DFT results

When Ge2 K2 O5 in P21/c is calculated with DFT-HSE06, the calculated band gap is 4.9 eV. We ran DFT-HSE06 on SmI3 in Cmcm (remark: 4f levels left out) and found that its calculated band gap is 2.5 eV. We ran DFT-HSE06 on Na2 S12 Zn11 in P-4m2 and found that its calculated band gap is 3.2 eV. We ran DFT-r2SCAN on Al16 As1 Re16 Si15 in P4mm and found that its calculated band gap is 0.0 eV. When Al1 Cu1 F6 in C2/m is calculated with DFT-HSE06, the calculated band gap is 3.4 eV. We ran DFT-r2SCAN on P4 Sc3 Zr1 in C2/m and found that its calculated band gap is 0.0 eV. We ran DFT-HSE06 on Ge2WN4 in P63/mmc and found that its calculated band gap is 1.5 eV. When Ag1 Cd2 In1 S4 in Cm is calculated with DFT-HSE06, the calculated band gap is 1.3 eV. We ran DFT-r2SCAN on N3 Y2 Zr1 in P63/mmc and found that its calculated band gap is 0.0 eV. We ran DFT-HSE06 on ordered In0.25Al0.75P in Pmc21 and found that its calculated band gap is 2.5 eV. We ran DFT-r2SCAN on La1 O7 Sr2 V2 in Cmcm and found that its calculated band gap is 0.3 eV. We ran r²SCAN+U on spessartine (Mn3Al2Si3O12) and found that its calculated band gap is 4.4 eV.